DFT results

crystal; symmetry; case; method; remark; substitution energy [eV]
Mo2P3; P-6m2; Te substituting for P (6-fold site), 1 in 21; r2SCAN+D3(BJ); -; 3.38
In8P4As3Sb; Cm; mercury substituting for indium (HgIn) (site 7 of 8), site fraction 1/16; PBEsol; -; 0.85
anti-ThCr2Si2-type La2BiO2; -; tin substituting for bismuth (SnBi), site fraction 1/5; r2SCAN; -; 0.78
Rh2Al5; P63/mmc; Sn substituting for Al (next to 8 Al and 4 Rh), 1 in 20; PBEsol; -; 1.23
BaNiSnGe2; I4mm; cobalt substituting for nickel (CoNi), site fraction 1/5; BEEF-vdW; -; 0.50
MoSeTe; Imm2; bismuth substituting for selenium (BiSe) (site 2 of 2), site fraction 1/8; PET-OMat-S (machine-learned potential); doubtful: it includes the strain energy of another functional's geometry; 1.68
Mg2SnZnO4; Pmm2; copper substituting for zinc (CuZn), site fraction 1/4; LDA; doubtful: it includes the strain energy of another functional's geometry; 1.82
La3B2N4; Immm; fluorine substituting for nitrogen (FN), site fraction 1/16; HSE06; -; -1.96
Ba2CuGa3Ge4; C222; In substituting for Ga (4-fold site), 1 in 9; SG4; doubtful: it includes the strain energy of another functional's geometry; 0.38
Hf4TiC2N3; Immm; chlorine substituting for carbon (ClC), site fraction 1/6; AM05; doubtful: it includes the strain energy of another functional's geometry; 2.24
HfTaN2; P-3m1; titanium substituting for hafnium (TiHf), site fraction 1/9; PET-OMAD-S (machine-learned potential); -; -0.40
6H-BaFeO3; P6_3/mmc; chlorine substituting for iron (ClFe) (site 2 of 2), site fraction 1/6; PBEsol; -; 7.02
CrB-type tantalum monoboride; -; zirconium substituting for tantalum (ZrTa), site fraction 1/14; SevenNet-l3i5 (machine-learned potential); -; 0.25
LiLaPtSn; F-43m; nickel substituting for platinum (NiPt), site fraction 1/8; PET-OMat-S (machine-learned potential); -; 1.22
Zn6SeTe5; Pmm2; cadmium substituting for zinc (CdZn) (site 1 of 4), site fraction 1/12; vdW-DF-cx; doubtful: it includes the strain energy of another functional's geometry; -0.04
Mg2TiPd9; P4/mmm; tungsten substituting for titanium (WTi), site fraction 1/4; r2SCAN; doubtful; 2.08